Calculated properties

PET-MAD-S 1.6 (machine-learned potential) gives AsB5P3Sb (R3m, No. 160) a lowest optical phonon at the zone centre (negative if imaginary) of 94.36 cm⁻¹, a mean lattice thermal conductivity at 300 K of 156.6 W/(m K), a lattice thermal conductivity across the c axis at 300 K of 208.3 W/(m K), a lattice thermal conductivity along the c axis at 300 K of 53.30 W/(m K) and a mean lattice thermal conductivity at 300 K with a single isotope of each element of 171.0 W/(m K). PET-OMAD-S (machine-learned potential) gives AuBr2Cl2K2 (Cmmm, No. 65) (-1% biaxial strain in the (001) plane) a lowest optical phonon at the zone centre (negative if imaginary) of 49.28 cm⁻¹. DFT (PBEsol) predicts that CdHgS4Zn2 (Cm, No. 8) (at 6 GPa) has a lowest optical phonon at the zone centre (negative if imaginary) of 12.51 cm⁻¹. LC-ωPBE gives antifluorite lithium telluride a lowest optical phonon at the zone centre (negative if imaginary) of 267.6 cm⁻¹. r2SCAN meta-GGA predicts that CaHMgP (R-3m, No. 166) (+2% biaxial strain in the (11-20) plane) has a lowest optical phonon at the zone centre (negative if imaginary) of 114.5 cm⁻¹. DFT (PBEsol) gives Co4MoTi5 (P4/mmm, No. 123) (+0.75% biaxial strain in the (110) plane) a lowest optical phonon at the zone centre (negative if imaginary) of 58.97 cm⁻¹. vdW-DF gives Au2HgGeTe4 (I-42m) a lowest optical phonon at the zone centre (negative if imaginary) of 13.41 cm⁻¹. PET-OMAD-S (machine-learned potential) predicts that Cd2K2SSe2 (C2/m, No. 12) has a lowest optical phonon at the zone centre (negative if imaginary) of 31.37 cm⁻¹. r2SCAN+D3(BJ) predicts that antimony selenobromide (R3m, No. 160) has a lowest optical phonon at the zone centre (negative if imaginary) of 74.38 cm⁻¹. DFT (PBEsol) predicts that As2SSc3 (Immm, No. 71) (at 20 GPa) has a lowest optical phonon at the zone centre (negative if imaginary) of 108.6 cm⁻¹. Hartree-Fock predicts that FeHf2LiO6 (R3, No. 146) (on the lattice of LiFeTi2O6) has a lowest optical phonon at the zone centre (negative if imaginary) of 153.9 cm⁻¹. optB88-vdW gives HfMoRhZr (P4mm, No. 99) a lowest optical phonon at the zone centre (negative if imaginary) of 90.69 cm⁻¹.